DFT results

Calculations on Hf5NbN6 in R32 with HSE06 yield an E_f of -1.7 eV/atom.
With PBEsol+DMFT, we obtain for CrIr3 (111) in Pm-3m, cubic (t_film = 8.7 Å) a computed band-gap energy of 0.0 eV.
With PBEsol, we obtain for arsenopyrite-type FeAsTe (100) (t_film = 11.2 Å) an electron affinity (EA) of 4.8 eV.
With HSE06, we obtain for SrCo2Ga2 (100) in I4/mmm, tetragonal (t_film = 4.1 Å) a N(E) within ~0.2 eV of EF of 0.396 states/eV per atom and a maximum site-projected spin moment of 2.006 μB.
With HSE06@PBE, we obtain for KCNSe (010) in Pbcm, orthorhombic (t_film = 10.0 Å) an electron affinity (EA) of 1.6 eV.
Calculations on Ba2YS3 (11-20) in P-3m1, trigonal (t_film = 12.5 Å) with HSE06 yield a work function φ of 1.8 eV.
Calculations on Co2Ni2Cu in P-3m1, trigonal with PBEsol+DMFT yield a largest lasting magnetic moment of any d shell in the paramagnetic regime of 0.762 μB, a maximum instantaneous local moment of a d shell of 1.603 μB and a QP mass enhancement of 2.091.
With HISS, we obtain for LaRu (11-20) in P63/mmc, hexagonal (t_film = 9.7 Å) a work function φ of 2.8 eV.
With LDA, we obtain for substitutional Fe on the Cu site (FeCu) in Cu2Al3 in P-3m1, trigonal (site fraction 1/12) (remark: doubtful: it includes the strain energy of another functional's geometry) a substitutional energy of -1.6 eV.
Calculations on substitutional Cd on the Sc site (CdSc) (site 2 of 2) in Sc2BiSbTe6 in P1, triclinic (site fraction 1/6) with r²SCAN+rVV10 (remark: doubtful: it includes the strain energy of another functional's geometry) yield a substitutional energy of 3.3 eV.
With r2SCAN, we obtain for La2MnReIn10 in I4/mmm, tetragonal a N(E) within ~0.4 eV of EF of 0.516 states/eV per atom, a spin polarisation in the vicinity of the Fermi level of -24.62 % and a maximum site-projected spin moment of 3.462 μB.
With BEEF-vdW, we obtain for a neutral Ca vacancy (VCa) in Ca2Au4AgAl3 in P-4m2, tetragonal (30-atom host supercell) a N(E) within ~0.4 eV of EF of 0.423 states/eV per atom.
With v2-sregTM, we obtain for HfZrCSb in P63mc, hexagonal a N(E) within ~0.4 eV of EF of 0.457 states/eV per atom.
Calculations on Sc5Ag4Tl in P4/mmm with r2SCAN yield an a-axis lattice constant of 3.442 Å, a unit-cell edge length c of 17.39 Å, a ρ of 6.938 g/cc, a mean NN distance of 2.976 Å and an average distance between Tl and its 14 nearest neighbours of 3.273 Å.
With r2SCAN, we obtain for substitutional Au on the Co site (AuCo) (site 1 of 3) in Co3NiP4 in Pm, monoclinic (site fraction 1/12) an a-axis lattice constant of 5.044 Å, a lattice parameter b of 3.328 Å, a unit-cell edge length c of 5.684 Å, an average distance from the dopant site to its 10 nearest neighbors of 2.605 Å and a change in cell volume per atom of 3.980 %.
With r2SCAN, we obtain for a neutral Cr vacancy (VCr) (site 2 of 3) in KCr5Se8 in C2/m, monoclinic (28-atom host supercell) a mean outward NN displacement Δr around the defect of 0.092 Å and a maximum atomic displacement in the host lattice of 0.363 Å.
Calculations on substitutional Sb on the P site (Sb(P)) in a sheet of AgP2VS6 (site fraction 1/4) with r2SCAN (remark: not the ground state; doubtful) yield an ionization potential of 6.2 eV.
With r2SCAN, we obtain for Nb6PtGa in I4/mmm, tetragonal an E_f of -0.3 eV/atom.
With HISS, we obtain for RuIr3 (110) in P4/mmm, tetragonal (t_film = 9.5 Å) a computed band-gap energy of 0.0 eV.
Calculations on a neutral Si vacancy (site 2 of 5) in GeSi5 in Cc (72-atom cell) with DD-r²SCANH (remark: doubtful) yield a net μ_spin per cell of 2 μB.
With rVV10, we obtain for a 2D sheet of HfSn4S9Se in Cm, monoclinic (layer number N = 1) an E_f of -0.6 eV/atom.
With HSE06+D3(BJ), we obtain for TaWS4 in Pmmn, orthorhombic a N(E) within ~0.4 eV of EF of 0.284 states/eV per atom.
With r2SCAN, we obtain for substitutional Zr on the Sc site (ZrSc) in Sc3RhPt3 in R-3, rhombohedral (Zr doping level: 16.7%) a N(E) within ~0.4 eV of EF of 0.481 states/eV per atom.
Calculations on YZrBi in I4/mmm, tetragonal with optB86b-vdW (remark: doubtful: it includes the strain energy of another functional's geometry) yield an E_f of -0.6 eV/atom.
Calculations on AgCu4Al3 in P3m1 with r2SCAN yield a V/N of 14 Å^3/atom.
With HSE06, we obtain for Zr2MnRh (110) in P4/mmm, tetragonal (t_film = 6.8 Å) (remark: doubtful) a N(E) within ~0.2 eV of EF of 0.617 states/eV per atom.
Calculations on ScZrZn2 (110) in Fm-3m, cubic (t_film = 4.7 Å) with HSE06 (remark: doubtful: it includes the strain energy of another functional's geometry) yield a γ_surf of 1.4 J/m^2.
Calculations on CsInBr2 in C2/c, monoclinic with HSE06 (remark: doubtful: it relaxed to a cell whose proportions differ from the given one's by over 8%) yield an E_f of -1.4 eV/atom.
Calculations on Ca2Cu8Al15Pb in C2 with LDA yield a N(E) within ~0.4 eV of EF of 0.260 states/eV per atom.
With PBEsol, we obtain for CrNiP in Pnma, orthorhombic (remark: not the ground state) a N(E) within ~0.4 eV of EF of 0.919 states/eV per atom, a spin polarisation in the vicinity of the Fermi level of 12.98 % and a maximum site-projected spin moment of 1.195 μB.
Calculations on ordered W0.5Mo0.5Si0.5Ge1.5 in Amm2, orthorhombic with r2SCAN yield a N(E) within ~0.4 eV of EF of 0.177 states/eV per atom.
Calculations on a 2D sheet of orthorhombic SiP2 in Pnma, orthorhombic (2-layer slab) with HSE06+D3(BJ) yield an electron affinity (EA) of 4.0 eV.